BaB4N5H (space group Pnma)
functional: DFT-HSE06
theoretical bandgap energy: 3.74 eV

CdZnSn2N4 (space group Pmn21), (010) surface
functional: r²SCAN+rVV10
ionization energy: 5.22 eV

(130) Th2BaS4 surface (space group Cmcm)
functional: DFT-r2SCAN
electron work function: 2.32 eV

PbSiO4 (space group I41/amd)
functional: DFT-r2SCAN
bulk modulus K: 165 GPa